- CaSr3Ba2 (Amm2): r2SCAN polycrystalline shear wave velocity 1.199 km s⁻¹, Debye temperature from elastic constants 103.8 K
- Zn2Ag3Sc (P63/mmc), (10-10) face, 3.9 Å film: HSE06 theoretical energy gap 0.00 eV
- Au4Mg4Ba3 (Immm), neutral Au vacancy (next to 3 Ba and 6 Mg), 33-atom cell: r2SCAN N(E) within ~0.4 eV of EF 0.559 states/eV per atom
- InCuPdTi (F-43m), (1 1 0) face, 11.1 Å film: HSE06 N(E) within ~0.2 eV of EF 0.423 states/eV per atom
- GaMgCa6 (I4/mmm), neutral Mg vacancy, 32-atom cell: HSE06 N(E) within ~0.4 eV of EF 0.688 states/eV per atom
- CdMg3AsSe2I (P1): HSE06 ρ_calc 3.858 g/cc, average nearest-neighbor distance 2.594 Å, lattice parameter a 6.165 Å, unit-cell parameter b 6.167 Å, cell parameter along the c axis 7.537 Å, mean bond length at the Cd site for 3-fold coordination 2.643 Å
- InPd2Sb (P-6m2): r2SCAN lattice parameter a 4.104 Å, cell parameter along the c axis 5.545 Å
- CuY2O4 (Cmce), (1 1 0) face, 4.9 Å film: r2SCAN E_surf 1.77 J m-2
- PbMn2Cl6 (P-31m), (10-11) surface, 12.4 Å film: PBEsol largest atomic spin magnetic moment 4.396 μB
- RhCoBaGe2 (I-4m2), (1 0 0) face, 8.1 Å film: LDA N(E) within ~0.2 eV of EF 0.644 states/eV per atom
- Ti2VGe6 (C222), (001) surface, 6.7 Å film: PBEsol WF 4.07 eV
- HgCd2Te3 (Pmn21), (1 0 0) face, 6.9 Å film: GAM ionization potential 5.05 eV
- Nb3S4 (P63/m), Rh-on-Nb substitution, 1 in 12: BEEF-vdW (remark: doubtful: it includes the strain energy of another functional's geometry) substitution energy E_sub 2.15 eV
- Mo2TiHfN4 (C2/m), (0 1 0) face, 7.2 Å film: LDA WF 3.46 eV
- PbAgI3 (Cmc21), free-standing 2D crystal, 2 layers: LDA ionization potential 6.27 eV
- ZnHg3S2Se2 (Pmm2), Br-on-Se substitution, 1 in 8: LDA (remark: doubtful) substitution energy E_sub -0.20 eV
- Ca2Ir4ZnGa3 (P-4m2), neutral Ga-on-Ir antisite (site 3 of 3), 30-atom cell, from the pure elements: MS-B86bl (remark: doubtful: it includes the strain energy of another functional's geometry) defect formation energy 0.30 eV
- Al4ZnCu3La2 (P-4m2), neutral Zn-on-Cu antisite defect (4-fold site), 30-atom cell, from the pure elements: HSE06 (remark: doubtful: it includes the strain energy of another functional's geometry) defect formation energy -0.30 eV
- CuMoTi6 (I4/mmm), (1 0 0) face, 10.7 Å film: LDA WF 4.21 eV
- CdPb3S4 (Imm2): PBEsol electron band mass 0.18 m₀
- ZnVHf2 (P4/mmm), (1 1 0) face, 20.8 Å film: PBEsol (remark: doubtful) average nearest-neighbor distance 2.754 Å, film thickness measured between the outermost atomic centers 18.58 Å, closest atom–atom distance 2.628 Å
- Zn5Hf4Sc (P4/mmm), (1 1 0) face, 9.2 Å film: PET-OMAD-S (machine-learned potential) E_surf 1.78 J m-2
- Sn4AuIr (P4/mmm): r2SCAN lattice parameter a 4.592 Å, cell parameter along the c axis 6.589 Å, ρ_calc 10.32 g/cc, average nearest-neighbor distance 2.795 Å, closest atom–atom distance 2.779 Å
- Mo5NbTi (Fmm2), (0 1 0) face, 11.2 Å film: r2SCAN+SOC (remark: doubtful: it includes the strain energy of another functional's geometry) E_surf 2.71 J m-2
- Bi2Sb2STe5 (P2/m), sheet, 2 layers: r2SCAN+rVV10 electron band mass 0.11 m₀
- TaInO4 (C2/m): PBEsol E_form -2.40 eV/atom
- Pt2W5Cr (P-4m2): SevenNet-0 (machine-learned potential) polycrystalline shear wave velocity 1.800 km s⁻¹, Debye temperature from elastic constants 243.1 K
- YScSb (P4/nmm): r2SCAN+SOC mean atomic volume 25.6 Å³ per atom
- CuNi2Y (R-3m), (11-20) face, 4.0 Å film: r2SCAN N(E) within ~0.2 eV of EF 0.686 states/eV per atom
- AuCl (I41/amd), I substituting for Cl, 6.25% I: evGW0@r2SCAN theoretical largest energy gap near the Fermi level 3.727 eV, theoretical HOMO-LUMO energy gap ΔEHL 3.727 eV
- VInO4-V, Te-on-In substitution, 1 in 4: DD-r2SCANH theoretical HOMO-LUMO energy gap ΔEHL 2.253 eV, M_tot per cell 1 μB, largest atomic spin magnetic moment 0.815 μB
- Li2CdGeO4 (Pmn21): revPBE0 theoretical largest energy gap near the Fermi level 4.946 eV, theoretical HOMO-LUMO energy gap ΔEHL 4.946 eV